Simulation summary

Crystal & Case & Functional & Remark & Core-level Si 2p binding-energy shift (relative to the same atom without the defect) [eV] \\
\hline
SiO2 film on the Si(110) substrate & Si atom (bonded to 1 H at 1.52 Å, 1 O at 1.72 Å and 3 Si at 2.36 to 2.43 Å; bonded to the added H; 0.5 Å into the Si from the interface) at interstitial H (charge -1; 0.1 Å into the Si from the interface) in a stack & r2SCAN ΔSCF on HSE06 geometries & atoms' shifts narrowly missed their lab check; one small model of the interface; the frozen core made Si's shifts 12% too large in test molecules & -0.92 \\